DFT results

According to PET-MAD-S 1.6 (machine-learned potential), trigonal Ga$_{2}$AlN$_{3}$ [P3m1, No. 156] has a lowest optical phonon frequency at Γ (imaginary shown as negative) of 127.4 cm^-1. At the DFT-PBE level, wurtzite HgS (uniaxially strained by -3.6% along [11$\bar{2}$0]) shows a lowest optical phonon frequency at Γ (imaginary shown as negative) of 24.07 cm^-1. At the MACE-MPA-0 (machine-learned potential) level, hexagonal InC [P6$_{3}$/mmc, No. 194] shows a lowest optical phonon frequency at Γ (imaginary shown as negative) of -42.60 cm^-1. According to DFT-PBE, K3NaCr2O8 [P-3m1] (at 1.5 GPa) has a lowest optical phonon frequency at Γ (imaginary shown as negative) of 35.04 cm^-1. According to vdW-DF-cx, a sheet of MgI2 (-1.6% uniaxial strain in its plane, at right angles to a shortest lattice vector) has a lowest optical phonon frequency at Γ (imaginary shown as negative) of 61.85 cm^-1. At the PET-OMat-S (machine-learned potential) level, rhombohedral ordered CdSn$_{0.5}$Ge$_{0.5}$O$_{3}$ [R3, No. 146] (at the lattice parameters of Cu$_{2}$SnGeO$_{6}$) shows a lowest optical phonon frequency at Γ (imaginary shown as negative) of 79.03 cm^-1. According to DFT (LDA), orthorhombic MnSnBi [Fmmm, No. 69] has a lowest optical phonon frequency at Γ (imaginary shown as negative) of 73.82 cm^-1. At the DFT (LDA) level, trigonal Si$_{3}$Ge$_{2}$Sn [P3m1, No. 156] ((0001) in-plane biaxial strain of +3.6%) shows a lowest optical phonon frequency at Γ (imaginary shown as negative) of 57.51 cm^-1.